r2SCAN+U+rVV10 gives Cs2MnBr2Cl4 (#139) a mean Bader basin volume (Cs) of 35.1 Å³, a mean Bader basin volume (Mn) of 8.8 Å³, a mean Bader basin volume (Br) of 35.1 Å³ and a mean Bader basin volume (Cl) of 29.9 Å³.

r2SCAN meta-GGA gives Zr2ZnSi2 (C2/m) a mean Bader basin volume (Zr) of 15.2 Å³, a mean Bader basin volume (Zn) of 14.8 Å³ and a mean Bader basin volume (Si) of 19.6 Å³.

r2SCAN+U predicts that CeAsO3 (#14) has a mean Bader basin volume (Ce) of 17.6 Å³, a mean Bader basin volume (As) of 14.4 Å³ and a mean Bader basin volume (O) of 13.3 Å³.

r2SCAN+rVV10 gives Y4PI5 (#12) a mean Bader basin volume (Y) of 17.2 Å³, a mean Bader basin volume (P) of 32.0 Å³ and a mean Bader basin volume (I) of 44.2 Å³.